Formula, Space group, System, Method, Remark, Result
W2Mo3S6Se4, "Cm, no. 8", -, r2SCAN+D3(BJ), -, energy of formation -0.91 eV/atom
BaCoF6(11-20) surface, "R-3m, no. 166", 10.9 Å thin film, HSE06, doubtful: the cell isn't fully relaxed, net moment 0.46 μB/atom